Calculated properties

Y<sub>2</sub>IrO<sub>6</sub> (space group P321, no. 150)
functional: r2SCAN meta-GGA
maximum local magnetic moment: 1.18 Bohr magnetons
μ_0M_s: 0.00 T
energy of the lowest non-ferromagnetic order relative to the ferromagnetic state: -33 meV per magnetic atom

Mg<sub>2</sub>MoO<sub>4</sub> (space group P4<sub>1</sub>22, no. 91)
functional: r2SCAN+U
maximum local magnetic moment: 1.08 Bohr magnetons
μ_0M_s: 0.00 T
energy of the lowest non-ferromagnetic order relative to the ferromagnetic state: -44 meV per magnetic atom

CrPrTeO6 (space group P-31c, No. 163)
functional: r2SCAN+rVV10
remark: 4f moments left out
maximum local magnetic moment: 2.39 Bohr magnetons
μ_0M_s: 0.00 T
energy of the lowest non-ferromagnetic order relative to the ferromagnetic state: -7 meV per magnetic atom

L21 Ni<sub>2</sub>MnAl
functional: r2SCAN+rVV10
maximum local magnetic moment: 3.61 Bohr magnetons
μ_0M_s: 1.17 T
magnitude of the spin polarization at the Fermi level: 56 %
energy of the lowest non-ferromagnetic order relative to the ferromagnetic state: 48 meV per magnetic atom

MnSn<sub>4</sub> (space group I4/mmm, no. 139)
functional: r2SCAN meta-GGA
maximum local magnetic moment: 3.74 Bohr magnetons
μ_0M_s: 0.32 T
magnitude of the spin polarization at the Fermi level: 15 %
energy of the lowest non-ferromagnetic order relative to the ferromagnetic state: 36 meV per magnetic atom

Ga<sub>2</sub>V<sub>4</sub>O<sub>9</sub> (space group P-3c1, no. 165)
functional: r2SCAN+rVV10
maximum local magnetic moment: 1.48 Bohr magnetons
μ_0M_s: 0.00 T
energy of the lowest non-ferromagnetic order relative to the ferromagnetic state: -16 meV per magnetic atom

Ba7Cu24MgO32 (space group Fmm2)
functional: HSE06 hybrid DFT
remark: the magnetic order is undecided
maximum local magnetic moment: 0.70 Bohr magnetons
μ_0M_s: 0.00 T
energy of the lowest non-ferromagnetic order relative to the ferromagnetic state: -97 meV per magnetic atom

ZrMn6Si6 (space group P6/mmm)
functional: r2SCAN meta-GGA
maximum local magnetic moment: 2.22 Bohr magnetons
μ_0M_s: 0.00 T
magnitude of the spin polarization at the Fermi level: 0.00 %
energy of the lowest non-ferromagnetic order relative to the ferromagnetic state: -21 meV per magnetic atom

ZnReB<sub>4</sub>C<sub>16</sub>N<sub>16</sub> (space group P-3m1, no. 164)
functional: r2SCAN+rVV10
remark: the magnetic order is undecided
maximum local magnetic moment: 0.42 Bohr magnetons
μ_0M_s: 0.02 T
energy of the lowest non-ferromagnetic order relative to the ferromagnetic state: -3 meV per magnetic atom

UCo<sub>2</sub>Si<sub>2</sub> (space group I4/mmm, no. 139)
functional: r2SCAN meta-GGA
maximum local magnetic moment: 2.07 Bohr magnetons
μ_0M_s: 0.06 T
magnitude of the spin polarization at the Fermi level: 14 %

ScTi3N (space group Pm-3m)
functional: r2SCAN meta-GGA
maximum local magnetic moment: 0.45 Bohr magnetons
μ_0M_s: 0.00 T
magnitude of the spin polarization at the Fermi level: 0.00 %
energy of the lowest non-ferromagnetic order relative to the ferromagnetic state: -22 meV per magnetic atom

Sc<sub>9</sub>Al<sub>3</sub>N<sub>2</sub> (space group P4/mmm, no. 123)
functional: r2SCAN meta-GGA
remark: the magnetic order is undecided
maximum local magnetic moment: 0.48 Bohr magnetons
μ_0M_s: 0.00 T
magnitude of the spin polarization at the Fermi level: 0.00 %
energy of the lowest non-ferromagnetic order relative to the ferromagnetic state: -2 meV per magnetic atom

CrV3O6 (space group P1)
functional: r2SCAN+U
remark: the magnetic order is undecided
maximum local magnetic moment: 2.38 Bohr magnetons
μ_0M_s: 0.00 T

CoAl<sub>31</sub>Bi<sub>16</sub>P<sub>16</sub> (space group C2, no. 5)
functional: r2SCAN+rVV10
remark: the magnetic order is undecided
maximum local magnetic moment: 1.98 Bohr magnetons
μ_0M_s: 0.01 T
energy of the lowest non-ferromagnetic order relative to the ferromagnetic state: 0.0 meV per magnetic atom

Ag7PbCd4Ge4S16 (space group P1)
functional: r2SCANh
maximum local magnetic moment: 0.16 Bohr magnetons
μ_0M_s: 0.02 T

CuFeO3 (space group R-3)
functional: HSE06 hybrid DFT
maximum local magnetic moment: 3.90 Bohr magnetons
μ_0M_s: 0.72 T
energy of the lowest non-ferromagnetic order relative to the ferromagnetic state: 40 meV per magnetic atom